According to GGA-PBEsol, WMoSi4 (#123) has a density of states within about 0.2 eV of the Fermi energy of 0.086 states/eV per atom. At the RPBE level, Yb2RbTlS2Se2 (#160) (-3.6% biaxial strain in the (0001) plane) (remark: doubtful) shows a density of states within about 0.2 eV of the Fermi energy of 0.706 states/eV per atom. According to BLYP, FeCoNi (Imm2) has a density of states within about 0.2 eV of the Fermi energy of 1.165 states/eV per atom, an avg. Fermi velocity v_F of 2.402 10⁵ m/s, a spin polarisation of the electronic states near the Fermi level of -74.26 % and a highest spin moment of any atom of 2.634 μB. At the GGA-PBEsol level, NiAs-type PtBi (P63/mmc) shows a density of states within about 0.2 eV of the Fermi energy of 0.456 states/eV per atom, an avg. Fermi velocity v_F of 9.015 10⁵ m/s, a Drude plasma energy ħω_p averaged over directions of 7.175 eV, a bare in-plane plasma frequency ω_p,ab of 7.494 eV, an unscreened plasma frequency along c of 6.492 eV and a ρ_0λ averaged over transport directions of 9.651 10⁻¹⁶ Ω m². At the GGA-PBEsol level, W2CrAlN2 (#99) (-0.5% biaxial strain in the (001) plane) shows a density of states within about 0.2 eV of the Fermi energy of 0.596 states/eV per atom, an E(ε) − E(0) of 0.582 meV/atom and a ⟨σ_∥⟩ (tension positive) of -2.089 GPa. At the revTPSS level, CuInF4 (#166) (remark: doubtful) shows a density of states within about 0.2 eV of the Fermi energy of 0.348 states/eV per atom and a spin polarisation of the electronic states near the Fermi level of -80.57 %. According to GGA-PBEsol, SbTaC2 (#186) (on the lattice of SbVC2) has a density of states within about 0.2 eV of the Fermi energy of 0.383 states/eV per atom. According to GGA-PBE, MnVO3 (#148) (at 6 GPa) (remark: doubtful) has a density of states within about 0.2 eV of the Fermi energy of 0.384 states/eV per atom and a spin polarisation of the electronic states near the Fermi level of -62.07 %. According to GGA-PBEsol, Au (-0.75% biaxial strain in the (001) plane) has a density of states within about 0.2 eV of the Fermi energy of 0.284 states/eV per atom, an avg. Fermi velocity v_F of 13.38 10⁵ m/s, an E(ε) − E(0) of 0.403 meV/atom and a ⟨σ_∥⟩ (tension positive) of -0.500 GPa. At the GGA-PBE level, Heusler LaAg2In (+2.25% biaxial strain in the (110) plane, other dimensions held) shows a density of states within about 0.2 eV of the Fermi energy of 0.434 states/eV per atom, an avg. Fermi velocity v_F of 5.901 10⁵ m/s, an E(ε) − E(0) of 9.803 meV/atom and a ⟨σ_∥⟩ (tension positive) of 2.771 GPa. According to GGA-PBE, VW3 (#65) (+0.5% biaxial strain in the (001) plane) has a density of states within about 0.2 eV of the Fermi energy of 0.493 states/eV per atom, an E(ε) − E(0) of 1.247 meV/atom and a ⟨σ_∥⟩ (tension positive) of 2.376 GPa. At the optB88-vdW level, HfB (#225) (on the lattice of HfC) shows a density of states within about 0.2 eV of the Fermi energy of 0.501 states/eV per atom, an avg. Fermi velocity v_F of 7.199 10⁵ m/s, a G_Hill of 119.0 GPa, a Hill Young's modulus E_H of 311.2 GPa, an elastic stiffness constant C11 of 607.1 GPa and an elastic stiffness constant C12 of 101.2 GPa. At the GGA-PBE level, In2NAs (#156) (+1% biaxial strain in the (0001) plane, other dimensions held) shows a density of states within about 0.2 eV of the Fermi energy of 0.203 states/eV per atom, an E(ε) − E(0) of 1.826 meV/atom and a ⟨σ_∥⟩ (tension positive) of 1.408 GPa. At the GGA-PBE level, PdCo2Si6 (#164) (-1.5% biaxial strain in the (10-10) plane) shows a density of states within about 0.2 eV of the Fermi energy of 0.274 states/eV per atom. At the GGA-PBEsol level, NiSi2 (#140) (+0.8% biaxial strain in the (001) plane) shows a density of states within about 0.2 eV of the Fermi energy of 0.315 states/eV per atom, an E(ε) − E(0) of 1.829 meV/atom and a ⟨σ_∥⟩ (tension positive) of 3.018 GPa. According to GGA-PBE, TiCoGa5 (#123) (-1% uniaxial strain along [001]) has a density of states within about 0.2 eV of the Fermi energy of 0.428 states/eV per atom, an E(ε) − E(0) of 0.848 meV/atom and a uniaxial stress (tension positive) of -1.421 GPa. According to rev-vdW-DF2, BaPd2P2 (#123) has a density of states within about 0.2 eV of the Fermi energy of 0.435 states/eV per atom. According to GGA-PBE, Ni4AgCuSn2 (#123) (+1% uniaxial strain along [100]) has a density of states within about 0.2 eV of the Fermi energy of 0.550 states/eV per atom. According to r²SCAN, Hf2NbCN2 (Imm2) has a density of states within about 0.2 eV of the Fermi energy of 0.285 states/eV per atom. At the r²SCAN level, Ni3Ag3Bi2 (Pm) (on the lattice of Ni3Ag3Sn2) shows a density of states within about 0.2 eV of the Fermi energy of 0.443 states/eV per atom. According to GGA-PBEsol, PdMg (#123) has a density of states within about 0.2 eV of the Fermi energy of 0.288 states/eV per atom, a G_Hill of 39.10 GPa, a Hill Young's modulus E_H of 104.6 GPa, a ΔE relative to the CsCl-type structure of -7.34 meV/atom, a Poisson's ratio from the Hill-averaged bulk and shear moduli of 0.338 and a polycrystalline longitudinal sound velocity of 4.775 km/s. At the rev-vdW-DF2 level, η2-AlCu (C2/m) (-1.2% biaxial strain in the (001) plane) shows a density of states within about 0.2 eV of the Fermi energy of 0.194 states/eV per atom. According to DFT-LDA, NbWS2Se2 (#187) (at 1 GPa) has a density of states within about 0.2 eV of the Fermi energy of 0.481 states/eV per atom. At the revPBE level, L12 Pd3Fe (remark: doubtful) shows a density of states within about 0.2 eV of the Fermi energy of 0.815 states/eV per atom. According to r²SCAN, W2N (#162) (-1% biaxial strain in the (0001) plane) (remark: doubtful) has a density of states within about 0.2 eV of the Fermi energy of 0.571 states/eV per atom. At the rev-vdW-DF2 level, VMoSe2Te2 (#187) shows a density of states within about 0.2 eV of the Fermi energy of 0.326 states/eV per atom, a spin polarisation of the electronic states near the Fermi level of -19.50 % and a highest spin moment of any atom of 0.810 μB. According to GGA-PBE, rock-salt TiN (Fm-3m) (+3% biaxial strain in the (110) plane) has a density of states within about 0.2 eV of the Fermi energy of 0.454 states/eV per atom, an avg. Fermi velocity v_F of 6.576 10⁵ m/s, an E(ε) − E(0) of 28.65 meV/atom and a ⟨σ_∥⟩ (tension positive) of 15.45 GPa. According to GGA-PBE, a sheet of VOBr has a density of states within about 0.2 eV of the Fermi energy of 0.769 states/eV per atom, a spin polarisation of the electronic states near the Fermi level of 99.95 % and a highest spin moment of any atom of 1.848 μB. According to r²SCAN, Ru2Rh (#15) (-2.4% uniaxial strain along [001]) has a density of states within about 0.2 eV of the Fermi energy of 0.840 states/eV per atom, an E(ε) − E(0) of 10.78 meV/atom and a uniaxial stress (tension positive) of -10.45 GPa. At the GGA-PBE level, Mn3Ge (P63/mmc) (+3.6% biaxial strain in the (10-10) plane, other dimensions held) shows a density of states within about 0.2 eV of the Fermi energy of 0.757 states/eV per atom, a spin polarisation of the electronic states near the Fermi level of 5.22 %, a highest spin moment of any atom of 2.004 μB, an E(ε) − E(0) of 30.00 meV/atom and a ⟨σ_∥⟩ (tension positive) of 10.90 GPa. When unstrained Mn3Ge (D0_19, P63/mmc) is measured, the ordered moment is 2.4 μB (for Mn, 77 K, composition Mn3.4Ge). At the GGA-PBE level, AuCuSn2 (#44) (-1.5% uniaxial strain along [010]) shows a density of states within about 0.2 eV of the Fermi energy of 0.306 states/eV per atom. According to AM05, TaNbCr2Al2C2 (#156) has a density of states within about 0.2 eV of the Fermi energy of 0.514 states/eV per atom.